Ga2NAs (space group R3m, No. 160), +0.8% equibiaxial strain in (0001); r2SCAN; perpendicular strain ε_⊥ along the (0001) normal: -0.412 %
Al2In4NAs5 (space group P3m1, No. 156), -2% equibiaxial strain in (0001); r2SCAN; perpendicular strain ε_⊥ along the (0001) normal: 1.078 %
GdBaS2 (space group R-3m, No. 166), -1.2% equibiaxial strain in (0001); PBEsol; perpendicular strain ε_⊥ along the (0001) normal: 1.078 %
YGdP2 (space group R-3m, No. 166), -2.4% equibiaxial strain in (0001); PBEsol; perpendicular strain ε_⊥ along the (0001) normal: 1.922 %
LaTiNi2Ge2 (space group P-3m1), +2% biaxial strain in the (0001) plane; r2SCAN; perpendicular strain ε_⊥ along the (0001) normal: -1.424 %
AlGa5As4Sb2 (space group P3m1, No. 156), +2.4% equibiaxial strain in (0001); r2SCAN; perpendicular strain ε_⊥ along the (0001) normal: -0.835 %
Ba2PtCuSb2 (space group P-6m2), +1.5% biaxial strain in the (0001) plane; r2SCAN; perpendicular strain ε_⊥ along the (0001) normal: -1.008 %
MoLiRbO4 (space group P31c, No. 159), -0.5% equibiaxial strain in (0001); HSE06; perpendicular strain ε_⊥ along the (0001) normal: 0.269 %
Ni7Ge (space group P-6m2, No. 187), +3.6% equibiaxial strain in (0001); PBEsol; perpendicular strain ε_⊥ along the (0001) normal: -2.794 %
Rb2LiCrI6 (space group P-3m1), -1.5% biaxial strain in the (0001) plane; PBEsol; perpendicular strain ε_⊥ along the (0001) normal: 0.392 %
In9AgNi5 (space group P31m, No. 157), -1% equibiaxial strain in (0001); r2SCAN; perpendicular strain ε_⊥ along the (0001) normal: 0.611 %
ReW3S8 (space group P-6m2, No. 187), +1.5% equibiaxial strain in (0001); r2SCAN+D3(BJ); perpendicular strain ε_⊥ along the (0001) normal: -0.611 %